Simulation summary

When Ta₂V₆Pd (space group #71) is calculated with PET-OMat-S (machine-learned potential), the transverse speed of sound in a polycrystal is 2.205 km/s and the elastic Debye temperature is 302.5 K.
We ran PET-OMat-S (machine-learned potential) on Mo10B4AsP (space group I422) and found that its transverse speed of sound in a polycrystal is 3.403 km/s and its elastic Debye temperature is 486.3 K.
We ran PBEsol on AgZnCdTlS₄ (space group #82) and found that its transverse speed of sound in a polycrystal is 1.844 km/s and its elastic Debye temperature is 216.6 K.
When ZrTi₃Si₄O₁₆ (space group #5) is calculated with MACE-MPA-0+D3(BJ) (machine-learned potential), the transverse speed of sound in a polycrystal is 4.309 km/s and the elastic Debye temperature is 685.6 K.
We ran PET-OMat-S (machine-learned potential) on ZrVMoGe₂ (space group #26) and found that its transverse speed of sound in a polycrystal is 3.167 km/s and its elastic Debye temperature is 413.3 K.
We ran PET-OMat-S (machine-learned potential) on Sc₃Mn₂IrSnGe₂ (space group #38) and found that its transverse speed of sound in a polycrystal is 2.577 km/s and its elastic Debye temperature is 327.4 K.
When Nb4Pd4Si3Ge (space group Pm) is calculated with PET-OMat-S (machine-learned potential), the transverse speed of sound in a polycrystal is 3.043 km/s and the elastic Debye temperature is 406.4 K.
We ran PET-MAD-S 1.6 (machine-learned potential) on Y₂Pt₂Ga₂Sn (space group #1) and found that its transverse speed of sound in a polycrystal is 2.161 km/s and its elastic Debye temperature is 264.6 K.
We ran PBEsol on BaSn₂Te₃ (space group #15) and found that its transverse speed of sound in a polycrystal is 1.466 km/s and its elastic Debye temperature is 149.2 K.
We ran PET-OMat-S (machine-learned potential) on Cr₂In₄Se₇S (space group #8) and found that its transverse speed of sound in a polycrystal is 1.697 km/s and its elastic Debye temperature is 192.8 K.
When CoPt₂Cu₂ (space group #160) is calculated with PBEsol, the transverse speed of sound in a polycrystal is 2.470 km/s and the elastic Debye temperature is 350.9 K.
We ran PET-OMAD-S (machine-learned potential) on Sn₂GeTe₂Se₂ (space group #12) and found that its transverse speed of sound in a polycrystal is 1.615 km/s and its elastic Debye temperature is 179.0 K.
When Cu₂Fe₂Co₂Sn₃Ge (space group #25) is calculated with PET-OMat-S (machine-learned potential), the transverse speed of sound in a polycrystal is 2.687 km/s and the elastic Debye temperature is 359.5 K.
We ran PET-OMAD-S+D3(BJ) (machine-learned potential) on NaLi₂Ca₆N₃Te₃ (space group #12) and found that its transverse speed of sound in a polycrystal is 3.509 km/s and its elastic Debye temperature is 429.3 K.
We ran SevenNet-l3i5 (machine-learned potential) on Cu₂NiIn (space group #63) and found that its transverse speed of sound in a polycrystal is 1.858 km/s and its elastic Debye temperature is 260.9 K.
When V₆MoWMn₈ (space group #69) is calculated with PET-OMat-S (machine-learned potential), the transverse speed of sound in a polycrystal is 3.628 km/s and the elastic Debye temperature is 521.9 K.
When La2Pt8Cu2Al3Ga (space group Pm) is calculated with PET-OMat-S (machine-learned potential), the transverse speed of sound in a polycrystal is 1.768 km/s and the elastic Debye temperature is 227.6 K.
When MgZn₂HgSTe₃ (space group #38) is calculated with PBEsol, the transverse speed of sound in a polycrystal is 1.746 km/s and the elastic Debye temperature is 191.2 K.
When CdZn₂HgSTe₃ (space group #38) is calculated with PBEsol, the transverse speed of sound in a polycrystal is 1.714 km/s and the elastic Debye temperature is 187.2 K.
We ran PBEsol on SnGe2SiO8 (space group P2/m) and found that its transverse speed of sound in a polycrystal is 4.619 km/s and its elastic Debye temperature is 717.8 K.
We ran r2SCAN on Sr₄Po₃S (space group #221) and found that its transverse speed of sound in a polycrystal is 1.986 km/s and its elastic Debye temperature is 195.9 K.
We ran Stillinger-Weber (force field) on Cd2Zn6Se5STe2 (space group Cm) and found that its transverse speed of sound in a polycrystal is 2.408 km/s and its elastic Debye temperature is 273.8 K.
When MoCrAsP₃ (space group #8) is calculated with PET-OMat-S (machine-learned potential), the transverse speed of sound in a polycrystal is 3.951 km/s and the elastic Debye temperature is 534.8 K.
We ran MEAM (force field) on MnCo₂Ni₁₂ (space group #12) and found that its transverse speed of sound in a polycrystal is 3.154 km/s and its elastic Debye temperature is 471.6 K.